Calculated properties

## Ta2MoSi6 (space group C222)
DFT (PBEsol) results
resistivity at 300 K: 42 μΩ cm

## tetragonal ZrTi2CuO (space group I4/mcm)
DFT (PBEsol) results
resistivity at 300 K: 69 μΩ cm

## trigonal RuPt (space group P-3m1), on the lattice of RuNi
r2SCAN meta-GGA results
resistivity at 300 K: 11 μΩ cm

## Ti2CAs (space group R3m)
DFT (PBEsol) results
resistivity at 300 K: 25 μΩ cm

## tetragonal NaLaYAg (space group P4mm)
DFT (PBEsol) results
resistivity at 300 K: 122 μΩ cm

## tetragonal Lu4CS3 (space group I4/mmm), on the lattice of Sc4CS3
DFT (PBEsol) results
resistivity at 300 K: 14 μΩ cm

## B1 hafnium carbide
DFT (PBEsol) results
resistivity at 300 K: 14 μΩ cm
experiment: resistivity 44 μΩ cm (cubic)

## body-centered cubic molybdenum, +1% uniaxial strain along [110], other dimensions held
r2SCAN meta-GGA results
resistivity at 300 K: 6 μΩ cm
experiment: unstrained Mo (Im-3m): resistivity 5.4 μΩ cm (298 K)